Calculated properties

* initially clean AlN(10-10) with 6.5 adsorbed HCl molecules per nm², periodic surface cell, 0.93 nm² in area: r2SCAN+rVV10 (remark: from a provisional projection) baseline mean ICOHP per surviving Al–N back bond, prior to modification, surface Al that goes on to bond 1 added Cl -6.41 eV, post-modification mean ICOHP of surviving back bonds to N at surface Al bonded to 1 added Cl -5.33 eV
* rearranged form of amorphous Si3N4 with F and NH, after replacing 0.9 N per nm² by 3 F each, periodic surface cell, 1.16 nm² in area: r2SCAN+rVV10 (remark: from a provisional projection; one patch of a glass that a learned potential made) baseline mean ICOHP per surviving Si–N back bond, prior to modification, surface Si that goes on to bond 1 added F -7.96 eV, post-modification mean ICOHP of surviving back bonds to N at surface Si bonded to 1 added F -8.28 eV
* initially clean GaN(10-10) with 4.1 adsorbed HCl molecules per nm², periodic surface cell, 0.99 nm² in area: r2SCAN+rVV10 (remark: from a provisional projection) baseline mean ICOHP per surviving Ga–N back bond, prior to modification, surface Ga that goes on to bond 1 added Cl -6.69 eV, post-modification mean ICOHP of surviving back bonds to N at surface Ga bonded to 1 added Cl -5.52 eV
* initially clean cubic TaN(100) after adsorption of 15.6 Cl atoms per nm², periodic surface cell, 0.77 nm² in area: r2SCAN+rVV10 (remark: a rebuilt layer, which a real surface needn't reach; from a provisional projection; r2SCAN+rVV10's magnetism here may be an artefact; the slab may be too thin; the starting surface has a lower form) ICOHP before modification, averaged over the intact back bonds between N and lifted surface Ta bound to 1 added Cl -3.29 eV, mean post-modification ICOHP of the unbroken back bonds to nitrogen for a lifted surface tantalum atom bonded to 1 of the added chlorine atoms -3.87 eV